loss of one Cl atom from adsorbed SiCl2 to the Mo(110) surface, leaving SiCl* and Cl*, at a silicon precoverage of 14.3 atoms per nm², 1.12 nm² cell | RPBE//rev-vdW-DF2 | reverse activation barrier from the separately adsorbed products 0.78 eV | energy of the transition state relative to the gas-phase reactant -0.54 eV | energy of the transition state less that on the clean surface, both relative to the gas 1.56 eV